First-principles data

According to GGA-PBEsol, an adsorbed Cu monomer on O-modified Rh(111) (¼ ML O) (remark: the added element's arrangement is assumed) has a distance to the nearest Rh atom (at its lowest site) of 2.42 Å, a height above the clean surface's outermost atom (at its lowest site) of 0.67 Å, a Bader charge (at its lowest site) of 0.25 e and a magnitude of its Hirshfeld spin moment (at its lowest site) of 0.00 μB.